Computed values

CoVSe$_4$ in #65 by SevenNet-0 (machine-learned potential) => frequency of the lowest Γ-point optical mode (negative values denote imaginary frequencies) -98.80 cm^-1
MgCdZnO$_3$ in #156, +1.5% strain applied along the [0001] axis by PBE+D3 => frequency of the lowest Γ-point optical mode (negative values denote imaginary frequencies) 41.49 cm^-1
In$_2$GaSb$_3$ in #156 by RPBE => frequency of the lowest Γ-point optical mode (negative values denote imaginary frequencies) 33.73 cm^-1
1T-SnSe2 in P-3m1, +2% biaxial strain in the (0001) plane by DFT-LDA => frequency of the lowest Γ-point optical mode (negative values denote imaginary frequencies) 133.7 cm^-1
GaS in #160, in the GaSe lattice by PBE+D3(BJ) => frequency of the lowest Γ-point optical mode (negative values denote imaginary frequencies) 68.06 cm^-1
SrTaO2Se in P4/mmm by PET-OMat-S (machine-learned potential) => frequency of the lowest Γ-point optical mode (negative values denote imaginary frequencies) -115.9 cm^-1
CuI in #129, +2% strain applied along the [110] axis by r²SCAN+rVV10 => frequency of the lowest Γ-point optical mode (negative values denote imaginary frequencies) -31.44 cm^-1
MgZnO$_2$ in #156 by DFT (PBE) => frequency of the lowest Γ-point optical mode (negative values denote imaginary frequencies) 128.5 cm^-1, mean electronic dielectric constant ε$_∞$ 3.770